{"formula": "ScSbO3", "sg": "R3m", "xc": "HSE12s", "theoretical energy gap [eV]": 4.80}
{"formula": "AgNi3Ca2Sb4", "sg": "No. 115", "case": "platinum incorporated on the silver sublattice (Pt_Ag), site fraction 1/4", "xc": "r2SCAN+SOC", "density of states within about 0.4 eV of the Fermi energy [states/eV per atom]": 0.467}
{"formula": "(100)-oriented NiZrHf2 surface", "sg": "No. 62", "case": "film thickness 8.8 Å", "xc": "r2SCAN", "mean nearest-neighbour (NN) spacing [Å]": 2.516, "distance between the top and bottom atomic planes of the slab [Å]": 8.194, "shortest interatomic distance [Å]": 2.430}
{"formula": "SnPdPt6", "sg": "No. 123", "case": "neutral vacant palladium site (Va_Pd), 32-atom supercell, referenced to the pure elements", "xc": "PET-OMat-S (machine-learned potential)", "E_f [eV]": 0.77}
{"formula": "CoFeCuGe2", "sg": "No. 13", "case": "nickel incorporated on the copper sublattice (Ni_Cu), site fraction 1/6", "xc": "r2SCAN", "density of states within about 0.4 eV of the Fermi energy [states/eV per atom]": 0.577}
{"formula": "Au6CaSi2", "sg": "No. 123", "case": "platinum incorporated on the gold sublattice (Pt_Au) (14-fold site), site fraction 1/24", "xc": "vdW-DF-cx", "density of states within about 0.4 eV of the Fermi energy [states/eV per atom]": 0.276}
{"formula": "Pt3FeY2Si4", "sg": "No. 21", "case": "lanthanum incorporated on the yttrium sublattice (La_Y), site fraction 1/6", "xc": "PBEsol", "density of states within about 0.4 eV of the Fermi energy [states/eV per atom]": 0.466}
{"formula": "ZrS3 (zirconium trisulfide)", "sg": "No. 11", "xc": "r2SCAN+D3(BJ)", "volume per atom [Å³/atom]": 20.8}
{"formula": "Ta2PtS4Se2", "case": "bromine incorporated on the selenium sublattice (Br_Se) in a sheet, site fraction 1/10", "xc": "HSE06", "remark": "doubtful: it includes the strain energy of another functional's geometry", "ΔE_sub [eV]": 0.19}
{"formula": "(11-20)-oriented Cu2BaSe2 surface", "sg": "No. 164", "case": "film thickness 10.4 Å", "xc": "r2SCAN+D4", "valence band maximum below the vacuum level [eV]": 3.44}
{"formula": "ScBaNaSi2O7", "sg": "No. 11", "case": "neutral vacant oxygen site (Va_O) (site 4 of 5), calculated in a cell of 24 atoms", "xc": "HSE06", "average outward relaxation of the first-neighbor shell around the defect [Å]": -0.137, "maximum change in position of a host atom [Å]": 0.397}
{"formula": "V2Nb", "sg": "No. 194", "case": "hafnium incorporated on the vanadium sublattice (Hf_V) (6-fold site), site fraction 1/24", "xc": "HSE06", "ΔE_sub [eV]": 1.62}
{"formula": "B4NP2As", "sg": "Cm", "case": "Zn substituting for B (next to 3 As and 1 P), 1 in 16", "xc": "r2SCAN+SOC", "density of states within about 0.4 eV of the Fermi energy [states/eV per atom]": 0.045}
{"formula": "gamma titanium aluminide", "case": "magnesium incorporated on the aluminum sublattice (Mg_Al), doped with 12.5% magnesium", "xc": "PBEsol+DMFT", "maximum long-time d-shell magnetic moment in the paramagnetic phase [μB]": 0.356, "instantaneous d-shell moment (maximum over sites) [μB]": 1.683}
{"formula": "(110)-oriented YLa4Se5 surface", "sg": "No. 139", "case": "film thickness 8.9 Å", "xc": "HSE06", "remark": "doubtful: it includes the strain energy of another functional's geometry", "surface energy γ [J/m^2]": 0.46}
{"formula": "AlMg4Ca5", "sg": "No. 123", "xc": "PET-OMat-S (machine-learned potential)", "elastic constant C44 [GPa]": 27.22, "Hill-averaged Poisson ratio": 0.269}
{"formula": "Bi2In2CuAg", "sg": "No. 22", "case": "neutral vacant silver site (Va_Ag), 36-atom supercell, referenced to the pure elements", "xc": "r2SCAN", "E_f [eV]": -0.02}
{"formula": "(100)-oriented Ir2Si surface", "sg": "No. 62", "case": "film thickness 10.5 Å", "xc": "r2SCAN", "surface energy γ [J/m^2]": 2.54}
{"formula": "InNiRbCl6", "sg": "No. 149", "xc": "r2SCAN+rVV10", "remark": "doubtful: it includes the strain energy of another functional's geometry", "enthalpy of formation [eV atom⁻¹]": -1.54}
{"formula": "Ga2Co3IrMn2", "sg": "No. 115", "case": "neutral cobalt on the manganese site (Co_Mn), 32-atom supercell, referenced to the pure elements", "xc": "PET-OMat-S (machine-learned potential)", "E_f [eV]": 0.81}
{"formula": "V3TeSe", "sg": "No. 63", "xc": "LDA", "remark": "doubtful: it includes the strain energy of another functional's geometry", "enthalpy of formation [eV atom⁻¹]": -0.38}
{"formula": "CaNi4AsP2", "sg": "P4/mmm", "case": "S substituting for P, 1 in 8", "xc": "PET-OMat-S (machine-learned potential)", "ΔE_sub [eV]": 0.38}
{"formula": "Au3Mn", "case": "(0001) slab, thickness ≈ 9 Å, Pd substituted for the outermost Au", "xc": "HSE06", "theoretical energy gap [eV]": 0.00}
{"formula": "AgCo2Ru", "sg": "No. 156", "xc": "PBEsol", "density of states within about 0.2 eV of the Fermi energy [states/eV per atom]": 0.913, "mean Fermi speed [10⁵ m/s]": 3.236, "DOS spin polarization near E_F [%]": -5.22, "G_H [GPa]": 81.41, "Hill Young's modulus E_H [GPa]": 216.1, "elastic constant C11 [GPa]": 367.9}
{"formula": "Zr2C (dizirconium carbide)", "case": "(001) slab, thickness ≈ 9 Å, V substituted for the outermost Zr", "xc": "PBEsol", "density of states within about 0.2 eV of the Fermi energy [states/eV per atom]": 0.879}
{"formula": "TaCl4 (tantalum tetrachloride)", "sg": "No. 12", "case": "niobium incorporated on the tantalum sublattice (Nb_Ta), site fraction 1/12", "xc": "HSE06+D3(BJ)", "theoretical largest spacing between adjacent energy levels near the Fermi level [eV]": 2.008, "theoretical energy of the lowest unoccupied state relative to the highest occupied state [eV]": 2.008}
{"formula": "Ga3In5Te4Se4", "sg": "No. 8", "case": "neutral vacant indium site (Va_In) (site 5 of 5), calculated in a cell of 48 atoms", "xc": "r2SCAN+D3(BJ)", "average outward relaxation of the first-neighbor shell around the defect [Å]": 0.136, "maximum change in position of a host atom [Å]": 0.520}
{"formula": "Cu2GeSe3", "sg": "Cmc21", "case": "(110) surface, 11.7 Å film", "xc": "OFR2", "E_vac − E_CBM [eV]": 4.32}
{"formula": "Sn5Cu3Au3Pd", "sg": "No. 8", "case": "neutral gold on the tin site (Au_Sn) (site 2 of 5), calculated in a cell of 36 atoms", "xc": "r2SCAN", "average outward relaxation of the first-neighbor shell around the defect [Å]": 0.019, "maximum change in position of a host atom [Å]": 0.513}
{"formula": "Zr3InN", "sg": "Cmcm", "xc": "r2SCAN", "density of states within about 0.4 eV of the Fermi energy [states/eV per atom]": 0.531}
{"formula": "VAu3", "sg": "P63/mmc", "case": "(0001) surface, 4.6 Å film", "xc": "PBEsol+SOC", "remark": "not the ground state; doubtful: it includes the strain energy of another functional's geometry", "surface energy γ [J/m^2]": 1.28}
{"formula": "BaMg2AuSi", "sg": "Fmm2", "xc": "PBEsol", "theoretical energy gap [eV]": 0.00}